{"formula": "MgIn2", "sg": "C2/c", "case": "(001) surface, 6.9 Å film", "xc": "DFT (r2SCAN)", "average nearest-neighbour interatomic distance [Å]": 3.173, "slab thickness between the outermost nuclei [Å]": 4.816, "shortest interatomic distance [Å]": 3.143}